With HSE06@PBE, we obtain for GaAlSe₃(010) surface [Cc] (film 13.7 angstroms in thickness) a calculated band gap of 2.31 eV.